Al substituting for Hf at the (110) twin boundary in monoclinic HfO2, charge state -1, one solute atom per 1.15 nm² / DFT-r2SCAN (remark: not checked against measurements; no finite-size charge correction) / solute segregation energy to the energetically preferred site from a substitutional site in bulk HfO2 (negative if bound) -0.43 eV
amorphous Ga-Zn mixed oxide with a molar Ga-to-Zn ratio of 1:5, O atom (neighbours Zn at 1.95 Å (which has 4 O), Zn at 1.97 Å (4 O), Zn at 1.99 Å (4 O), Zn at 2.01 Å (4 O); 2.16 Å from the defect) at an O vacancy (charge +2; the missing O was bonded to 4 Zn; nearest metals Zn at 2.1 Å, Zn at 2.4 Å, Zn at 2.5 Å, Zn at 2.5 Å and Zn at 3.0 Å), broadening of 1 eV, energy axis shifted so the ZnO peak matches experiment / r2SCAN with a full core hole (remark: not checked against measurements; a learned potential made the glass) / oxygen K-edge photoabsorption cross section at peak 1 of 3 1.02 Mb / oxygen K-edge photoabsorption cross section at peak 2 of 3 0.77 Mb / O K-edge XAS peak height (absolute cross section, 3rd of 3 peaks) 0.48 Mb
c-indium sesquioxide, W–Mg defect pair (W_In–Mg_In), charge +2, on the In site with 6 O at 2.18 Å and the In site with 6 O at 2.13 to 2.23 Å, atom: W with 6 O at 1.85 to 2.11 Å, part of the defect / r2SCAN ΔSCF (remark: such values missed their lab check, which had only other elements) / W 4f XPS chemical shift vs. W on the In site (q = +3) -0.39 eV / W 4f BE shift due to initial-state effects, relative to the W-on-In defect at q = +3 -0.41 eV / final-state screening term in ΔEB(W 4f) relative to W_In(q = +3) 0.02 eV
Si2Cl6 adsorbate on delta-Ni2Si(100) indexed with b < a < c, Ni termination, precovered with CH2CHCH2 at 1.9 nm⁻², periodic surface cell of 1.05 square nanometres / rev-vdW-DF2 (remark: this method missed its lab check on clean surfaces) / binding energy to the surface (negative if bound) -1.03 eV / ΔE_ads relative to the clean surface (positive = weaker adsorption) 0.07 eV
amorphous Ga-Zn mixed oxide with a molar Ga-to-Zn ratio of 1:1, Zn atom (bonded to 4 O and 1 H; to 4 O without the defect; 1.82 Å from the defect) at interstitial H (charge -1; as H on metal; nearest metals Zn at 1.6 Å, Zn at 1.8 Å, Ga at 2.9 Å, Zn at 3.2 Å and Zn at 3.3 Å) / DFT-r2SCAN (remark: not checked against measurements; a learned potential made the glass; usually not the lowest form at this charge; without the cell's charged background, about 0.2 eV higher per unit of positive charge; with the core hole its sign may differ) / Zn 1s XPS binding energy shift (initial-state approximation) referenced to the mean of all Zn sites in the defect-free film -0.50 eV / initial-state Zn 1s core-level binding energy shift relative to the same atom in the defect-free structure -0.12 eV
the reaction Mo(C6H6)2(g) + 2 SiH3CH3(g) → MoSi2(s) + 7 C2H2(g) + 5 H2(g) / rev-vdW-DF2 (remark: this method missed its lab check, putting depositions too far uphill) / ZPE-uncorrected reaction energy (electronic energies only) 15.03 eV / Gibbs free energy change at 200 °C for gaseous reactants and products each at 1 bar 7.64 eV / Gibbs free energy change at 300 °C for gaseous reactants and products each at 1 bar 6.32 eV / Gibbs free energy change at 400 °C for gaseous reactants and products each at 1 bar 4.98 eV
beta-gallia, vacancy–Ca defect pair (V_O–Ca_Ga), O site: 3-fold Ga coordination, mean distance 1.91 Å, Ga site: 6-fold O coordination, mean distance 2.00 Å, net moment 1 μB (q = +2) and 0 μB (q = +1), metastable geometry for q = +2 / HISS (remark: such values missed their lab check) / relaxation energy in charge state +2, from the equilibrium geometry of charge state +1 1.34 eV / mean number of phonons emitted (Huang–Rhys factor) on relaxing in charge state +2 from the charge +1 geometry 41 / effective vibrational energy ħΩ of the charge +2 state along the +2/+1 configuration coordinate 28 meV / relaxation energy in charge state +1, from the equilibrium geometry of charge state +2 1.51 eV / mean number of phonons emitted (Huang–Rhys factor) on relaxing in charge state +1 from the charge +2 geometry 42 / effective vibrational energy ħΩ of the charge +1 state along the +2/+1 configuration coordinate 32 meV
interstitial O near the interface of amorphous HfO2 on amorphous SiO2, 5.3 Å into the amorphous HfO2 from interface 1, bonded to 2 O at charge +2, bonded to 3 Hf at charge -2 / DFT-HSE06 (remark: one site in one model) / total spin magnetization in charge state +1 1 μ_B / shortest interatomic distance from the O atom to a bonded neighbor, O, charge state +1 1.311 Å / IAO partial charge on O (charge state +1) -0.07 e / Hirshfeld spin on the main spin-bearing atom, O, q = +1 0.66 μ_B
alpha-Al2O3 (space group R-3c), Pt on Al's site, net spin 1 μB at charge 0 and 2 μB at charge -1 / DD-r2SCAN (remark: such values missed their lab check) / vertical emission energy for radiative capture of an electron by the defect in charge state 0 2.76 eV / vertical optical transition energy for electron ionization at q = -1 6.34 eV / vertical optical emission energy, defect to valence band, charge -1 before capture 3.80 eV / vertical valence-band-to-defect transition energy, initial charge 0 7.39 eV
CuAu-ordered GaAlAs2, Mn interstitial (Mn_i), ordered alloy / DFT-HSE06 (remark: a lower state may be missing; a further charge may be stable; this method missed its lab check) / highest stable charge state 2 e / lower end of the stable charge-state range 0.00 e
glassy SiO_x at x = 1.75 (Si40O70 structural model), reaction Si-Si + H2 → Si-H + H-Si of one molecule with one Si-Si bond, minimum over the sampled bonds of this type / PBE0-D3(BJ) on r2SCAN+rVV10 geometries (remark: barely checked against measurements; the glass is a bond-switching model; probably about 0.2 eV too low, to judge by coupled cluster on molecules) / transition-state energy relative to the gas-phase molecule and pristine glass 2.30 eV
amorphous Ga-Zn mixed oxide with a molar Ga-to-Zn ratio of 5:1, Ga atom (bonded to 4 O; 3.85 Å from the defect) at an O vacancy (charge +2; the missing O was bonded to 3 Ga; nearest metals Ga at 1.7 Å, Ga at 2.4 Å, Ga at 2.7 Å, Ga at 2.9 Å and Ga at 3.2 Å) / DFT-r2SCAN (remark: such values missed their lab check; a learned potential made the glass) / C_Q (e²qQ/h) of ⁷¹Ga 25.5 MHz / quadrupole asymmetry parameter η 0.45
baddeleyite (zirconium oxide), vacancy–Mg defect pair (V_O–Mg_Zr), charge -1, spin 1/2, on the O site with 3 Zr at a mean 2.09 Å, about C1 symmetry, nucleus: Zr with 7 O at 2.06 to 2.27 Å, 3.4 Å from the atom with the most spin / DD-PBE0 on HSE06 geometries / Voronoi spin population of the atom 0.009 electrons
rhodium silicide (space group Pnma, No. 62), Cl interstitial (Cl_i), kick-out configuration with Cl on the Si site, in equilibrium with 1 bar HCl and 1 bar H2, provided no compound precipitates / PBEsol on rescaled r2SCAN geometries (remark: not checked against measurements) / log₁₀ solubility of Cl (Cl/host atomic ratio) at 100 °C -84.3 / log₁₀ solubility of Cl (Cl/host atomic ratio) at 400 °C -49.1 / log₁₀ solubility of Cl (Cl/host atomic ratio) at 800 °C -32.6
Br adsorbed on clean Ag(111), coverage 13.9 nm⁻², removal of one surface atom as AgBr(g), in-plane supercell area: 0.86 nm2 / r2SCAN+rVV10 (remark: not checked against measurements; a rebuilt layer, which a real surface needn't reach; an upper bound) / lowest removal energy found among the sites, with any ligands supplied by the surface 2.54 eV
reaction Si2H6* → 2 SiH3* on Ni/Si-terminated NiSi(111) precovered with 1.9 dmap per nm², 1.54 nm² cell, dmap: 1-dimethylamino-2-propoxide / rev-vdW-DF2 (remark: the layer has a lower arrangement that the search missed) / TS bond distance of the cleaving Si–Si bond 2.70 Å / absolute value of the transition-state imaginary frequency, frozen slab 154 cm-1 / net Bader charge of the adsorbate at the transition state -0.11 e / ΔE_ZPE‡ for the forward reaction -0.04 eV